HSE06@PBE gives Cs2Sn4Cl5Br5 in Cm, No. 8 a calculated smallest direct gap of 3.892 eV.

When AlSb (F-43m) is measured, the smallest direct gap is 2.22 eV (300 K, optical). r2SCAN gives aluminum antimonide (AlSb) a calculated smallest direct gap of 2.002 eV.

GW (G0W0@PBE) predicts that GaAl2PAs2 in P3m1, No. 156 has a calculated smallest direct gap of 1.873 eV.

HSE03 predicts that InAlPAs in Pmm2, No. 25 has a calculated smallest direct gap of 1.489 eV.